{"formula": "rhombohedral Nb-Cu compound Nb9Cu", "sg": "R-3m", "xc": "r²SCAN", "bulk modulus [GPa]": 170, "shear modulus G [GPa]": 13, "Young's modulus of elasticity [GPa]": 39}
{"formula": "orthorhombic Zr-Cu-Zn compound ZrCuZn", "sg": "Imma", "xc": "r²SCAN", "bulk modulus [GPa]": 123, "shear modulus G [GPa]": 61, "Young's modulus of elasticity [GPa]": 157}
{"formula": "monoclinic B2BaBe2O6", "sg": "C2/m", "xc": "r²SCAN", "bulk modulus [GPa]": 87, "shear modulus G [GPa]": 41, "Young's modulus of elasticity [GPa]": 105}
{"formula": "tetragonal thorium iridium silicide (ThIr2Si2)", "sg": "I4/mmm", "xc": "r²SCAN", "bulk modulus [GPa]": 200, "shear modulus G [GPa]": 123, "Young's modulus of elasticity [GPa]": 306}